First-principles data

fluorinated monoclinic HfO2(001), with 7.6 bridging F per nm², C atom (bonded to 2 C and N) of intact adsorbed aniline, coverage 0.95 per nm² / r2SCAN+rVV10 (remark: one of several forms of this termination; the surface is metastable, as it has a lower form) / bond length C-C 1.39 Å / bond length C-N 1.44 Å / height above the adsorbate-free surface's top heavy atom 1.9 Å
3C-SiC, $\mathrm{B_{Si}}$–$\mathrm{C_{Si}}$ complex, 3C polytype, charge state 0, point group Cs / HSE06 at r2SCAN's lattice / bond length C-C (the shortest at the defect) 1.576 Å / mean distance from B to 3 C neighbours (for the defect's B) 1.645 Å
bare Ta(110), C atom (bonded to 2 C and N, and to Ta of the surface) of intact adsorbed aniline, coverage 0.81 per nm² / r2SCAN+rVV10 / bond length C-C 1.42 Å / bond length C-N 1.43 Å / bond length C-Ta (to the surface) 2.49 Å / height above the adsorbate-free surface's top heavy atom 2.3 Å
bare Si0.5Ge0.5(100), with buckled dimers (p(2×2)), C atom (bonded to 2 C and N) of intact adsorbed aniline, coverage 0.82 per nm² / r2SCAN+rVV10 (remark: one random arrangement of the alloy) / bond length C-C 1.39 Å / bond length C-N 1.46 Å / height above the adsorbate-free surface's top heavy atom 2.0 Å